Calculated properties

When Ge2Rh4Y (Pnma, orthorhombic) is calculated with DFT (r2SCAN), the nearest-neighbour Rh–Ge distance is 2.38 angstrom and the nearest-neighbour Y–Rh distance is 2.78 angstrom. When Al2Ba3Fe2Ga2O12 (P21, monoclinic) is calculated with r2SCAN+U shifted to the HSE06 gap, the refractive index n_b at 589 nm is 1.78, the refractive index at 589 nm at 11° to the c axis is 1.80 and the real part of the refractive index at 589 nm with the electric field 40° off the a axis is 1.80.